Calculations on trigonal LiTlTcF₆ [P3̄1c, No. 163] with DFT-r2SCAN yield a magnetic moment of 0.00 μB per atom. Calculations on tetragonal Yb₂GaPO₆ [I4/m, No. 87] with DFT-r2SCAN yield a magnetic moment of 0.03 μB per atom. With DFT-r2SCAN, we obtain for trigonal Ti₆Sn₂C [P3̄m1, No. 164] a magnetic moment of 0.00 μB per atom. With DFT-r2SCAN, we obtain for orthorhombic HfCrB₂ [Amm2, No. 38] a magnetic moment of 0.00 μB per atom. Calculations on monoclinic Ag₃MoCl₇ [Cm, No. 8] with r2SCAN+U+rVV10 yield a magnetic moment of 0.18 μB per atom. Calculations on tetragonal Sc₂CoGa [P4/mmm, No. 123] with DFT-r2SCAN yield a magnetic moment of 0.00 μB per atom. Calculations on trigonal Ba₃Sr₆Zn [P3̄m1, No. 164] with DFT-r2SCAN yield a magnetic moment of 0.00 μB per atom. With DFT-r2SCAN, we obtain for rhombohedral UNpN₄ [R3̄m, No. 166] a magnetic moment of 0.17 μB per atom. Calculations on orthorhombic KPdNp₂S₄ [Cmcm, No. 63] with DFT-r2SCAN yield a magnetic moment of 0.88 μB per atom. With r2SCAN+rVV10, we obtain for tetragonal Rb₂EuCl₄ [I4/mmm, No. 139] a magnetic moment of 1.00 μB per atom. With r2SCAN+U, we obtain for trigonal MgInNpBr₆ [P3̄1c, No. 163] a magnetic moment of 0.44 μB per atom. With DFT-r2SCAN, we obtain for tetragonal VMn₅Al₄ [P4/mmm, No. 123] a magnetic moment of 1.42 μB per atom. Calculations on orthorhombic RbNa₂Pu₂O₇ [Cmcm, No. 63] with DFT-r2SCAN yield a magnetic moment of 0.42 μB per atom. Calculations on monoclinic Sc₂Mo₄Ni₃C₃ [C2/c, No. 15] with DFT-r2SCAN yield a magnetic moment of 0.12 μB per atom. With r2SCAN+U, we obtain for CsPuSnCl6 [P312] a magnetic moment of 0.56 μB per atom. Calculations on monoclinic Ba₂UNpO₆ [C2/m, No. 12] with r2SCAN+U yield a magnetic moment of 0.00 μB per atom. Calculations on orthorhombic K₂LiPuCl₅ [Cmc2₁, No. 36] with r2SCAN+U yield a magnetic moment of 0.67 μB per atom. Calculations on orthorhombic MnSn₂SbTe₅ [Cmc2₁, No. 36] with r2SCAN+rVV10 yield a magnetic moment of 0.00 μB per atom. Calculations on rhombohedral CsMn₄S₈ [R3̄m, No. 166] with r2SCAN+rVV10 yield a magnetic moment of 0.40 μB per atom. Calculations on triclinic Cu₂RhTeO₆ [P1̄, No. 2] with r2SCAN+U yield a magnetic moment of 0.10 μB per atom. Calculations on orthorhombic LaAl₂ [Imma, No. 74] with DFT-r2SCAN yield a magnetic moment of 0.21 μB per atom. With DFT-r2SCAN, we obtain for cubic K₄BaNp₃O₁₂ [Im3̄m, No. 229] a magnetic moment of 0.00 μB per atom. With r2SCAN+rVV10, we obtain for YCl2 [R3m] a magnetic moment of 0.33 μB per atom. With r2SCAN+U, we obtain for tetragonal Ag₂CuMnF₈ [I4̄m2, No. 119] a magnetic moment of 0.33 μB per atom. Calculations on monoclinic SrMnP₂O₇ [P2₁/c, No. 14] with r2SCAN+U yield a magnetic moment of 0.00 μB per atom. With DFT-r2SCAN, we obtain for rhombohedral CuNi₃Pd₂Te₈ [R3m, No. 160] a magnetic moment of 0.02 μB per atom. Calculations on trigonal HgInVI₆ [P312, No. 149] with r2SCAN+U+rVV10 yield a magnetic moment of 0.00 μB per atom. With r2SCAN+U, we obtain for orthorhombic Li₂FeF₅ [Cmcm, No. 63] a magnetic moment of 0.00 μB per atom. Calculations on tetragonal CaCrCuAs₂ [I4̄m2, No. 119] with DFT-r2SCAN yield a magnetic moment of 0.60 μB per atom. With DFT-r2SCAN, we obtain for trigonal PbNiIO₆ [P312, No. 149] a magnetic moment of 0.11 μB per atom. Calculations on rhombohedral LaFeNi₂ [R3̄m, No. 166] with DFT-r2SCAN yield a magnetic moment of 0.00 μB per atom. With DFT-r2SCAN, we obtain for tetragonal Mn₅Co₄Ru [P4/mmm, No. 123] a magnetic moment of 1.95 μB per atom.